{"formula": "ordered In0.25Ga0.75P0.5As0.5", "sg": "#38", "xc": "TPSS", "remark": "doubtful: it includes the strain energy of another functional's geometry", "E_f [eV/atom]": -0.30}